Mn3Co (P63/mmc), Ni substituting for Mn, 1 in 18 by r2SCAN => a 4.914 Å, c lattice constant 3.907 Å, ⟨d⟩ from the doped site to its 12 NNs 2.436 Å, volume change per atom -0.062 %
Zr4CO (Pnc2), neutral vacancy on the Zr sublattice (next to 2 C and 1 O), pure-element reservoirs, 24-atom supercell by optPBE-vdW (remark: doubtful: it includes the strain energy of another functional's geometry) => defect formation enthalpy ΔHf 3.7 eV
CaMnF5 (C2/c), Zn substituting for Mn, 1 in 4 by vdW-DF-cx (remark: not the ground state) => total spin magnetic moment of the cell 11 μB, largest atomic spin magnetic moment 3.281 μB
Mg4IrCu2 (R-3m), (0001) face, 14.1 Å thick film by r2SCAN => avg. NN distance rNN 2.604 Å, slab thickness between the outermost nuclei 12.37 Å, shortest interatomic contact 2.553 Å